Calculated properties

Q: What does transition-state theory on RPBE with PBEsol's prefactor give for a lone copper adatom at a close-packed step on Cu(100) whose edge has titanium in every second site (remark: the same calculation in r2SCAN+rVV10 missed its lab check on barriers; the added element's arrangement is assumed)?
A: The per-path rate constant for adatom hopping on the terrace at 25 °C is 3300 s⁻¹, the per-path rate constant for adatom hopping on the terrace at 100 °C is 220000 s⁻¹, the per-path rate constant for adatom hopping on the terrace at 250 °C is 2.6e+07 s⁻¹ and the per-path rate constant for adatom hopping on the terrace at 400 °C is 3.6e+08 s⁻¹.

Q: What does r2SCAN meta-GGA give for a self-supporting film (orientation (10-10), thickness 0.71 nm) of Os (P6_3/mmc) (6 atomic layers, both faces Os-terminated and cut 0.79 Å above the next layer, 300 K, current along [0001]) (remark: not checked against measurements; magnetic here, unlike the bulk, perhaps spuriously; functionals differ widely on its moments)?
A: The ballistic electrical conductance per unit width with a rigid -0.2 eV shift of the Fermi level is 11.7 G₀/nm, the ballistic electrical conductance per unit width with a rigid -0.1 eV shift of the Fermi level is 12.0 G₀/nm, the ballistic electrical conductance per unit width with a rigid +0.1 eV shift of the Fermi level is 10.5 G₀/nm and the ballistic electrical conductance per unit width with a rigid +0.2 eV shift of the Fermi level is 9.95 G₀/nm.

Task: estimate the RPBE//rev-vdW-DF2 result for the Si2H6/TiSi(210) adsorption system (Si-terminated surface, crystal axes chosen so that b < c < a) (remark: the same calculation in rev-vdW-DF2 missed its lab check; an adsorbate has partly split).
Answer: chemisorption or physisorption energy (negative if bound) -0.85 eV and ΔEf [SiH4(g)/H2(g) reference] -0.73 eV

Q: What does RPBE give for a 4-atom titanium nucleus on clean WC(0001) (W-terminated) (unreacted with the surface) (remark: the same calculation in r2SCAN+rVV10 missed its lab check)?
A: The energy of the heaped or upright form less the flat-lying form is 2.13 eV.

Task: estimate the r2SCAN+rVV10 result for the reaction Ru(EtCp)2 → C14H17Ru* + H* (by C-H scission; Ru(EtCp)2 = bis(ethylcyclopentadienyl)ruthenium) at a full inhibitor layer of ethanol (bound by EtOH → C2H5O* + ½ H2; 5.4 per nm²) on clean Co(0001) surface (1.47 nm² cell) (remark: an unconfirmed saddle; the inhibitors move aside, over an unknown barrier).
Answer: net Bader charge of the reacting C atom at the TS -0.23 e and net Bader charge of the reacting H atom at the TS -0.24 e

Task: estimate the r2SCAN meta-GGA result for an O atom (bonded to 2 Ga and 2 Zn; 2.97 Å from the defect) at an O vacancy (charge +2; the missing O was bonded to 2 In and 2 Zn; nearest metals Zn at 2.1 Å, In at 2.3 Å, In at 2.4 Å, Zn at 2.6 Å and Ga at 3.2 Å) in amorphous InGaZnO4 (remark: not checked against measurements; a learned potential made the glass; without the cell's charged background, about 0.2 eV higher per unit of positive charge; with the core hole its sign may differ).
Answer: initial-state chemical shift of the O 1s binding energy from its mean in the defect-free film 0.24 eV and O 1s binding energy shift in the initial-state approximation, relative to the same atom without the defect 0.14 eV

Q: What does ωB97X-D3(BJ) give for gaseous BrF4 (name: bromine tetrafluoride)?
A: The distance from the bromine centre to a ligand fluorine atom is 1.792 Å, the minimum F-Br-F angle is 89 ° and the maximum F–Br–F valence angle is 162 °.

Task: estimate the ωB97X-D3(BJ) result for gaseous InHI⁻ (singlet, anion of: hydridoiodoindium).
Answer: harmonic vibrational wavenumber (mode 1 of 3, in increasing order) 135 cm⁻¹, harmonic vibrational wavenumber (mode 2 of 3, in increasing order) 469 cm⁻¹ and harmonic vibrational wavenumber (mode 3 of 3, in increasing order) 1299 cm⁻¹

Task: estimate the transition-state theory on r2SCAN-D4//PBE0-D3(BJ) result for the gas-phase reaction InH2Et → InH + C2H6 (remark: not checked against measurements).
Answer: lg(k∞/s⁻¹) at T = 200 °C -9.8, lg(k∞/s⁻¹) at T = 300 °C -5.7 and lg(k∞/s⁻¹) at T = 400 °C -2.9

Task: estimate the HSE06 (relaxed in HSE06) + transition-state theory with r2SCAN prefactors result for O vacancy in amorphous In–Ga–Zn–O with a cation ratio In:Ga:Zn of 1:4:1 (174-atom sample no. 2) (remark: a learned potential made the glass; not checked against measurements).
Answer: diffusion activation energy of the defect (charge state +2, 100–400 °C) 1.14 eV and Arrhenius pre-exponential of the diffusivity as log10(D0 in cm²/s), q = +2, T = 100–400 °C -1.9

Q: What does scalar-relativistic r2SCAN give for an isolated pair of neutral F and Ga atoms (lowest electronic state found, spin-unrestricted)?
A: The number of excess majority-spin electrons at a distance of 0.15 Å is 2, the number of excess majority-spin electrons at a distance of 0.2 Å is 2, the number of excess majority-spin electrons at a distance of 0.25 Å is 2, the number of excess majority-spin electrons at a distance of 0.3 Å is 0.00, the number of excess majority-spin electrons at a distance of 0.35 Å is 0.00 and the number of excess majority-spin electrons at a distance of 0.4 Å is 0.00.

Q: What does DD-PBE0 on HSE06 geometries give for the H_i-H_i associate in hexagonal La2O3 (charge -1, spin 1/2, about C2 symmetry, nucleus: La with 7 O at 2.35 to 2.74 Å, 4.8 Å from the atom with the most spin, mean of 2 alike) (remark: this charge is never the stable one)?
A: The net unpaired spin inside the atomic Voronoi polyhedron is 0.004 electrons.